First-principles data

At the r2SCAN level, the Bi$_\text{Cu}$ defect (site 1 of 2) in kesterite-type Cu$_2$ZnSnS$_4$ (substitution level 1/10) shows a substitution energy E$_{sub}$ of 3.27 eV.

According to HSE06, the Zn$_\text{Pt}$ defect in B20 PtAl (substitution level 1/16) (remark: doubtful: it includes the strain energy of another functional's geometry) has a substitution energy E$_{sub}$ of 2.00 eV.

According to PBEsol, the Ga$_\text{B}$ defect (next to 3 As and 1 P) in In$_3$B$_3$P$_5$As [P3m1, No. 156] (substitution level 1/9) has a substitution energy E$_{sub}$ of -1.16 eV.

According to PBEsol, the Lu$_\text{Y}$ defect in Y-Sc-Ga compound Y$_2$ScGa$_2$ [P4/mbm, No. 127] (substitution level 1/12) has a substitution energy E$_{sub}$ of 0.15 eV.